DFT results

Within optB88-vdW, RuRh (P-3m1) (+3% [11-20] uniaxial strain, lateral dimensions fixed) is found to have an electronic DOS in a window of about ±0.2 eV centered on the Fermi energy of 1.241 states/eV per atom.
Within SCAN, Sr2Ta2O7 (strontium pyrotantalate) (Cmc2_1) (+0.75% [010] uniaxial strain) is found to have a computed band gap of 3.4 eV. Experimentally, unstrained Sr2Ta2O7 (Cmcm) has a band gap of 4.5 eV.
CSe2 (carbon diselenide) (P4_2/mnm) was studied in r2SCAN+D4, where its V/N equals 31 A^3/atom.
Within HSE03, bcc gallium (Im-3m) is found to have an electronic DOS in a window of about ±0.2 eV centered on the Fermi energy of 0.354 states/eV per atom and an average Fermi velocity of 18.77 10⁵ m/s.